Within r2SCAN+U, weberite Na₂NiFeF₇ is found to have a hole effective mass along a of 1.3 mₑ. antiferroelectric NH₄H₂PO₄ was studied in r2SCAN+rVV10, where its hole mass along the b-axis equals 6.4 mₑ and its hole effective mass along a equals 7.8 mₑ. Ba₂UOsO₈ (P1̄) was studied in r²SCAN, where its hole effective mass along a direction 20° from [011̄] equals 9.0 mₑ, its hole mass 19° off the a-axis equals 12 mₑ and its hole effective mass along a direction 21° from [101̄] equals 39 mₑ. Cs₃HoTm₂Se₆ (C2/m) was studied in r2SCAN+rVV10, where its hole effective mass along a equals 0.53 mₑ, its hole mass along the b-axis equals 0.53 mₑ and its effective hole mass along the ab-plane normal equals 4.2 mₑ. NaTlPb₂Cl₆ (R3) was studied in r2SCAN+rVV10, where its hole effective mass mh* in the (001) plane equals 0.79 mₑ and its m*h,∥c equals 1.1 mₑ. BiAuF8 (P21/m) was studied in r2SCAN+rVV10, where its hole effective mass along a direction 4° from [101] equals 2.3 mₑ, its hole mass along the b-axis equals 3.9 mₑ and its hole effective mass along a direction 4° from [101̄] equals 38 mₑ. C₈H₁₄NO₇V (P1̄) was studied in r2SCAN+rVV10, where its hole effective mass along a direction 12° from [011̄] equals 20 mₑ. C10H18CdO9 (C2/c) was studied in r2SCAN+rVV10, where its hole effective mass along a equals 5.7 mₑ and its hole mass along the b-axis equals 6.3 mₑ. Within r²SCAN, CaCrNpO₆ (C2/c) is found to have a hole mass 24° off the a-axis of 2.9 mₑ, a hole mass along the b-axis of 3.1 mₑ and a hole effective mass along a direction 3° from [101] of 4.8 mₑ. RbV2O4(IO3)3 (Ima2) was studied in r²SCAN, where its m*h,∥c equals 0.65 mₑ, its hole effective mass along a equals 9.0 mₑ and its hole mass along the b-axis equals 14 mₑ. KPdHCl₆ (P1̄) was studied in r2SCAN+rVV10, where its hole effective mass along a direction 16° from [011̄] equals 2.6 mₑ, its hole effective mass along a direction 16° from [011] equals 3.8 mₑ and its mh* (12° from a*) equals 17 mₑ. Within r2SCAN+U, CeBr₂Cl (P2₁/m) is found to have a hole mass along the b-axis of 12 mₑ. TlSr₂ScO₅ (Ima2) was studied in r²SCAN, where its m*h,∥c equals 0.68 mₑ and its hole mass along the b-axis equals 1.2 mₑ. AgCrTiSe₄ (Ima2) was studied in r²SCAN, where its m*h,∥c equals 0.29 mₑ, its hole mass along the b-axis equals 0.66 mₑ and its hole effective mass along a equals 0.88 mₑ. C₁₈H₁₇ClFNOS (P2₁) was studied in r2SCAN+rVV10, where its hole mass along the b-axis equals 7.2 mₑ and its hole effective mass along a equals 17 mₑ. Within r²SCAN, NaCeAgS3 (P21/m) is found to have a hole mass along the b-axis of 1.3 mₑ and a hole effective mass along a direction 21° from [101] of 25 mₑ. C24H20Cd2Cl2N12O2 (P-1) was studied in r2SCAN+rVV10, where its hole mass along the b-axis equals 2.3 mₑ. C₄H₁₈Cl₃GdN₆O₈ (C2/c) was studied in r2SCAN+rVV10, where its hole mass along the b-axis equals 11 mₑ and its hole mass 7° off the a-axis equals 15 mₑ. Na₂BeSi₂O₆ (Fdd2) was studied in r²SCAN, where its hole mass along the b-axis equals 13 mₑ and its hole effective mass along a equals 15 mₑ. Within r²SCAN, YB₃O₆ (Ibam) is found to have a m*h,∥c of 1.1 mₑ, a hole effective mass along a of 5.8 mₑ and a hole mass along the b-axis of 6.7 mₑ. Within r2SCAN+rVV10, ZrSn₂Cl₈ (C2/m) is found to have a hole mass along the b-axis of 1.1 mₑ, a mh* (7° from a*) of 1.1 mₑ and a hole effective mass at 7 degrees from the crystallographic c direction of 2.3 mₑ. Within r2SCAN+U, Sr4LaMn5O13 (Pm) is found to have a mh* along [101] of 1.1 mₑ and a hole mass along the b-axis of 5.6 mₑ. Within r2SCAN+rVV10, C₁₄H₁₆CdN₁₀O₈ (P1̄) is found to have a hole mass 16° off the a-axis of 1.0 mₑ, a hole effective mass along a direction 7° from [11̄1̄] of 4.2 mₑ and a hole mass 30° off the (010) normal of 31 mₑ. FrCaBiCl₆ (P312) was studied in r2SCAN+rVV10, where its hole effective mass mh* in the (001) plane equals 11 mₑ and its m*h,∥c equals 22 mₑ.